Computed values

Compound, Space group, Theory, Mean atomic volume [Å³ per atom]
Ga6AlAsSb6, Imm2, HISS, 27